Task: estimate the transition-state theory on ωB97M-V//r2SCAN+rVV10 result for tetrakis(dimethylamido)hafnium adsorbed on a full inhibitor layer of 2,2,6,6-tetramethyl-3,5-heptanedione (enol) (bound by Hthd + OH* → C11H19O2* + H2O; 1.4 per nm²) on a-SiO2 slab with 4.1 surface OH per nm² (supercell area of 1.45 nm²) (remark: not checked against measurements; one patch of a glass that a learned potential made; the reference layer relaxed to a lower form; the slab has a lower form; with estimated vibrations).
Answer: Arrhenius desorption activation energy of the intact molecule at 250 °C 0.90 eV, base-10 logarithm of the rate constant for desorption of the intact molecule in s⁻¹ at 150 °C 8.3, base-10 logarithm of the rate constant for desorption of the intact molecule in s⁻¹ at 250 °C 10.4 and base-10 logarithm of the rate constant for desorption of the intact molecule in s⁻¹ at 350 °C 11.8